We ran hybrid DFT (HSE06) on the H interstitial (Hᵢ) in Ir₃Si₅ (P2₁/c) and found that its transition level above valence band (+1/-1) is 1.20 eV and its transition level below conduction band (+1/-1) is 0.30 eV.
When an As–Si defect pair (As_Si–Siᵢ) in c-Si is calculated with hybrid DFT (HSE06), the metastable transition level above valence band (+3/+2) is 0.26 eV, the metastable transition level below conduction band (+3/+2) is 0.88 eV, the metastable transition level above valence band (+2/+1) is 0.04 eV and the metastable transition level below conduction band (+2/+1) is 1.10 eV.